Calculated properties

## InPt$_{2}$Pd$_{4}$ [No. 12]
r²SCAN results
lightness (L*): 86
a*: 0.00
b* coordinate in CIELAB colour space: 5
CIE 1976 a,b chroma: 5